Q: What does PBEsol+DMFT give for tetragonal intermetallic FeCo2Ni2 (space group P4/m, No. 83) (periodic 1/1 multilayer)?
A: The maximum long-time d-shell magnetic moment in the paramagnetic phase is 2.220 μ_B and the max. d-shell μ_inst is 2.569 μ_B.

Task: estimate the PBEsol+DMFT result for TaNbZn4Tl2 (space group P4/mmm) (2 + 2 superlattice).
Answer: maximum long-time d-shell magnetic moment in the paramagnetic phase 0.083 μ_B, max. d-shell μ_inst 1.759 μ_B and mass enhancement m*/m 1.061

Q: What does PBEsol+DMFT give for Co4Fe2AlGa (space group Pmmn) (2 + 2 superlattice)?
A: The maximum long-time d-shell magnetic moment in the paramagnetic phase is 2.564 μ_B and the max. d-shell μ_inst is 2.774 μ_B.

Task: estimate the PBEsol+DMFT result for tetragonal intermetallic Sc4Co3Ga (space group P4/mmm, No. 123).
Answer: maximum long-time d-shell magnetic moment in the paramagnetic phase 0.267 μ_B, max. d-shell μ_inst 1.428 μ_B and mass enhancement m*/m 1.462

Task: estimate the PBEsol+DMFT result for trigonal intermetallic Ni2Cu (space group P-3m1, No. 164).
Answer: maximum long-time d-shell magnetic moment in the paramagnetic phase 0.295 μ_B, max. d-shell μ_inst 1.019 μ_B and mass enhancement m*/m 2.185

Task: estimate the PBEsol+DMFT result for Fe2RbSe2 (space group I4/mmm).
Answer: maximum long-time d-shell magnetic moment in the paramagnetic phase 2.631 μ_B and max. d-shell μ_inst 2.823 μ_B

Task: estimate the PBEsol+DMFT result for monoclinic intermetallic HfZrFe7 (space group C2/m, No. 12) (periodic 2/2 multilayer).
Answer: maximum long-time d-shell magnetic moment in the paramagnetic phase 1.330 μ_B, max. d-shell μ_inst 2.164 μ_B and mass enhancement m*/m 2.623

Task: estimate the PBEsol+DMFT result for tetragonal cobalt zirconium silicide (Co2ZrSi2) (space group I4/mmm, No. 139).
Answer: maximum long-time d-shell magnetic moment in the paramagnetic phase 0.127 μ_B, max. d-shell μ_inst 1.355 μ_B and mass enhancement m*/m 1.235

Task: estimate the PBEsol+DMFT result for monoclinic manganese cobalt nickel silicide (Mn2CoNiSi2) (space group P21/c, No. 14) (periodic 2/2 multilayer).
Answer: maximum long-time d-shell magnetic moment in the paramagnetic phase 2.539 μ_B and max. d-shell μ_inst 2.960 μ_B

Task: estimate the PBEsol+DMFT result for orthorhombic hafnium vanadium molybdenum nitride (HfV2MoN2) (space group Imm2, No. 44).
Answer: maximum long-time d-shell magnetic moment in the paramagnetic phase 0.334 μ_B, max. d-shell μ_inst 1.839 μ_B and mass enhancement m*/m 1.305

Q: What does PBEsol+DMFT give for tetragonal intermetallic Pd4CoNi (space group P4/nmm, No. 129)?
A: The maximum long-time d-shell magnetic moment in the paramagnetic phase is 1.886 μ_B and the max. d-shell μ_inst is 2.021 μ_B.

Task: estimate the PBEsol+DMFT result for tetragonal vanadium cobalt silicide (VCoSi2) (space group P4/nmm, No. 129).
Answer: maximum long-time d-shell magnetic moment in the paramagnetic phase 0.266 μ_B, max. d-shell μ_inst 1.847 μ_B and mass enhancement m*/m 1.306

Q: What does PBEsol+DMFT give for tetragonal intermetallic MnCo2Al4 (space group P4/mmm, No. 123) (remark: not the ground state)?
A: The maximum long-time d-shell magnetic moment in the paramagnetic phase is 1.536 μ_B, the max. d-shell μ_inst is 2.306 μ_B and the mass enhancement m*/m is 2.691.

Task: estimate the PBEsol+DMFT result for TaMnNi2 (space group I4/mmm).
Answer: maximum long-time d-shell magnetic moment in the paramagnetic phase 2.052 μ_B and max. d-shell μ_inst 2.670 μ_B

Q: What does PBEsol+DMFT give for orthorhombic iron ruthenium aluminum phosphide (FeRuAlP) (space group Pmm2, No. 25) (periodic 2/2 multilayer)?
A: The maximum long-time d-shell magnetic moment in the paramagnetic phase is 1.432 μ_B, the max. d-shell μ_inst is 2.130 μ_B and the mass enhancement m*/m is 1.942.

Q: What does PBEsol+DMFT give for orthorhombic BaCoRhAsP (space group C222, No. 21) (periodic 1/1 multilayer)?
A: The maximum long-time d-shell magnetic moment in the paramagnetic phase is 0.322 μ_B, the max. d-shell μ_inst is 1.447 μ_B and the mass enhancement m*/m is 1.297.

Q: What does PBEsol+DMFT give for A15 niobium-germanium?
A: The maximum long-time d-shell magnetic moment in the paramagnetic phase is 0.159 μ_B, the max. d-shell μ_inst is 1.729 μ_B and the mass enhancement m*/m is 1.120.

Q: What does PBEsol+DMFT give for tetragonal intermetallic Pd4NiCu3 (space group P4/mmm, No. 123)?
A: The maximum long-time d-shell magnetic moment in the paramagnetic phase is 0.903 μ_B and the max. d-shell μ_inst is 1.057 μ_B.

Task: estimate the PBEsol+DMFT result for LaFeAl3 (space group Pm-3m).
Answer: maximum long-time d-shell magnetic moment in the paramagnetic phase 0.172 μ_B, max. d-shell μ_inst 1.603 μ_B and mass enhancement m*/m 1.208

Task: estimate the PBEsol+DMFT result for CaMnO2 (space group Pmmm) (3 + 3 superlattice).
Answer: maximum long-time d-shell magnetic moment in the paramagnetic phase 4.864 μ_B and max. d-shell μ_inst 4.878 μ_B

Task: estimate the PBEsol+DMFT result for tetragonal intermetallic CrPt (space group P4/mmm, No. 123).
Answer: maximum long-time d-shell magnetic moment in the paramagnetic phase 1.566 μ_B, max. d-shell μ_inst 2.574 μ_B and mass enhancement m*/m 2.865

Q: What does PBEsol+DMFT give for tetragonal intermetallic CrRu3Zn2 (space group P4/mmm, No. 123)?
A: The maximum long-time d-shell magnetic moment in the paramagnetic phase is 0.613 μ_B, the max. d-shell μ_inst is 2.065 μ_B and the mass enhancement m*/m is 1.382.

Q: What does PBEsol+DMFT give for LaCuO3 (space group R-3c)?
A: The maximum long-time d-shell magnetic moment in the paramagnetic phase is 0.107 μ_B, the max. d-shell μ_inst is 0.942 μ_B and the mass enhancement m*/m is 1.319.

Q: What does PBEsol+DMFT give for IrRhSi2 (space group P21/m) (1 + 1 superlattice)?
A: The maximum long-time d-shell magnetic moment in the paramagnetic phase is 0.000 μ_B, the max. d-shell μ_inst is 1.153 μ_B and the mass enhancement m*/m is 1.022.